Computed values

When Mn5Si3-type Zr5Si3 [No. 193] is calculated with r2SCAN, the magnetic moment per atom is 0.0 μ_B/atom.

We ran r2SCAN on KSrBiF6 (potassium strontium bismuth fluoride) [No. 63] and found that its magnetic moment per atom is 0.0 μ_B/atom.

We ran r2SCAN+rVV10 on Y2MgOs intermetallic [No. 225] and found that its magnetic moment per atom is 0.0 μ_B/atom.

When Ta2VO6(AsO4) [P21/c] is calculated with r2SCAN+rVV10, the magnetic moment per atom is 0.0 μ_B/atom.